| compound | symmetry | functional | result |
|---|---|---|---|
| AgWO4 | P-1 | r2SCAN meta-GGA | magnetic moment 0.00 μB per atom |
| IrPd8Au3Sb12 | P-31m | r2SCAN meta-GGA | density 10.06 g/cm³; energy above competing phases 59 meV/atom; cohesive energy 3.67 eV/atom; states at Fermi level 0.45 per eV per atom |
| KTh2Ga2Ge2N2 | R-3m | r2SCAN+rVV10 | volume 21.7 Å³ per atom |
| CdAlBS4 | I-4 | r2SCAN+rVV10 | volume 20.2 Å³ per atom |